Simulation summary

With a learned potential, on slabs that it relaxed and DFT didn't, we obtain for KYCu2P2 (space group P-3m1) (face: (0 0 1)) an area-weighted surface energy of the Wulff shape (MLIP-relaxed slabs, no DFT relaxation) of 0.85 J/m², a percentage area of the dominant form in the equilibrium habit, from slabs optimised with a machine-learned interatomic potential and not DFT of 29 %, a Wulff shape flatness (MLIP-relaxed slabs, no DFT relaxation) of 1.54, an elongation of the Wulff construction from slabs optimized with a machine learning interatomic potential but not with DFT of 1, a sphericity of the equilibrium crystal shape from slabs relaxed with a machine-learning potential rather than DFT of 0.90 and a Wulff area fraction of {001} from slabs relaxed with a machine-learned potential and not with DFT of 29 %.
With a learned potential, on slabs that it relaxed and DFT didn't, we obtain for HoOF (space group R-3m, #166) an area-weighted surface energy of the Wulff shape (MLIP-relaxed slabs, no DFT relaxation) of 0.74 J/m², a percentage area of the dominant form in the equilibrium habit, from slabs optimised with a machine-learned interatomic potential and not DFT of 59 %, a Wulff shape flatness (MLIP-relaxed slabs, no DFT relaxation) of 1.57, an elongation of the Wulff construction from slabs optimized with a machine learning interatomic potential but not with DFT of 1 and a sphericity of the equilibrium crystal shape from slabs relaxed with a machine-learning potential rather than DFT of 0.82.
Calculations on HfGeTe (space group P4/nmm) (face: (0 0 1)) with a learned potential, on slabs that it relaxed and DFT didn't yield an area-weighted surface energy of the Wulff shape (MLIP-relaxed slabs, no DFT relaxation) of 0.72 J/m², a percentage area of the dominant form in the equilibrium habit, from slabs optimised with a machine-learned interatomic potential and not DFT of 59 %, a Wulff shape flatness (MLIP-relaxed slabs, no DFT relaxation) of 3.16, an elongation of the Wulff construction from slabs optimized with a machine learning interatomic potential but not with DFT of 1, a sphericity of the equilibrium crystal shape from slabs relaxed with a machine-learning potential rather than DFT of 0.74 and a Wulff area fraction of {001} from slabs relaxed with a machine-learned potential and not with DFT of 59 %.
Calculations on Mo2Ga2C (space group P63/mmc, #194) with a learned potential, on slabs that it relaxed and DFT didn't yield an area-weighted surface energy of the Wulff shape (MLIP-relaxed slabs, no DFT relaxation) of 2.05 J/m², a percentage area of the dominant form in the equilibrium habit, from slabs optimised with a machine-learned interatomic potential and not DFT of 42 %, a Wulff shape flatness (MLIP-relaxed slabs, no DFT relaxation) of 1, an elongation of the Wulff construction from slabs optimized with a machine learning interatomic potential but not with DFT of 1.11 and a sphericity of the equilibrium crystal shape from slabs relaxed with a machine-learning potential rather than DFT of 0.91.
With a learned potential, on slabs that it relaxed and DFT didn't, we obtain for NdTmS3 (space group Cmcm, #63) an area-weighted surface energy of the Wulff shape (MLIP-relaxed slabs, no DFT relaxation) of 0.83 J/m², a percentage area of the dominant form in the equilibrium habit, from slabs optimised with a machine-learned interatomic potential and not DFT of 36 %, a Wulff shape flatness (MLIP-relaxed slabs, no DFT relaxation) of 1.06, an elongation of the Wulff construction from slabs optimized with a machine learning interatomic potential but not with DFT of 1.13 and a sphericity of the equilibrium crystal shape from slabs relaxed with a machine-learning potential rather than DFT of 0.90.
Calculations on Zr2TlN MAX phase with a learned potential, on slabs that it relaxed and DFT didn't yield an area-weighted surface energy of the Wulff shape (MLIP-relaxed slabs, no DFT relaxation) of 1.88 J/m², a percentage area of the dominant form in the equilibrium habit, from slabs optimised with a machine-learned interatomic potential and not DFT of 49 %, a Wulff shape flatness (MLIP-relaxed slabs, no DFT relaxation) of 1, an elongation of the Wulff construction from slabs optimized with a machine learning interatomic potential but not with DFT of 1.16 and a sphericity of the equilibrium crystal shape from slabs relaxed with a machine-learning potential rather than DFT of 0.94.
With a learned potential, on slabs that it relaxed and DFT didn't, we obtain for Ba2H3I (space group P-3m1, #164) (face: (0 0 1)) an area-weighted surface energy of the Wulff shape (MLIP-relaxed slabs, no DFT relaxation) of 0.44 J/m², a percentage area of the dominant form in the equilibrium habit, from slabs optimised with a machine-learned interatomic potential and not DFT of 65 %, a Wulff shape flatness (MLIP-relaxed slabs, no DFT relaxation) of 1, an elongation of the Wulff construction from slabs optimized with a machine learning interatomic potential but not with DFT of 1.08, a sphericity of the equilibrium crystal shape from slabs relaxed with a machine-learning potential rather than DFT of 0.89 and a Wulff area fraction of {001} from slabs relaxed with a machine-learned potential and not with DFT of 13 %.
With a learned potential, on slabs that it relaxed and DFT didn't, we obtain for CaMgF4 (space group I41/a, #88) an area-weighted surface energy of the Wulff shape (MLIP-relaxed slabs, no DFT relaxation) of 0.68 J/m², a percentage area of the dominant form in the equilibrium habit, from slabs optimised with a machine-learned interatomic potential and not DFT of 45 %, a Wulff shape flatness (MLIP-relaxed slabs, no DFT relaxation) of 1.07, an elongation of the Wulff construction from slabs optimized with a machine learning interatomic potential but not with DFT of 1 and a sphericity of the equilibrium crystal shape from slabs relaxed with a machine-learning potential rather than DFT of 0.95.
With a learned potential, on slabs that it relaxed and DFT didn't, we obtain for BaSrPtHg (space group F-43m) an area-weighted surface energy of the Wulff shape (MLIP-relaxed slabs, no DFT relaxation) of 0.61 J/m², a percentage area of the dominant form in the equilibrium habit, from slabs optimised with a machine-learned interatomic potential and not DFT of 67 %, a Wulff shape flatness (MLIP-relaxed slabs, no DFT relaxation) of 1, an elongation of the Wulff construction from slabs optimized with a machine learning interatomic potential but not with DFT of 1 and a sphericity of the equilibrium crystal shape from slabs relaxed with a machine-learning potential rather than DFT of 0.97.